First-principles data

[DFT (r2SCAN)] near-interface O vacancy with added NH, for a-Al₂O₃ on a-InGa₃Zn₂O₈, 0.3 Å into the a-InGa₃Zn₂O₈ from interface 1 (remark: one site in one model; the glass itself may hold the carrier; the passivant doesn't stay bonded at the defect; the same calculation in HSE06 missed its lab check): Fermi level above the amorphous InGa₃Zn₂O₈ VBM at which charge states +1 and 0 have equal formation energy = 0.18 eV
[DFT (r2SCAN)] W_Ga + H near the interface of amorphous HfO₂ on amorphous InGa₃Zn₂O₈, 1.5 Å into the a-InGa₃Zn₂O₈ from interface 1 (remark: one site in one model; one charge is only metastable; includes a wider rearrangement of the stack; the same calculation in HSE06 missed its lab check): Fermi level above the amorphous InGa₃Zn₂O₈ VBM at which charge states +4 and +3 have equal formation energy = 3.78 eV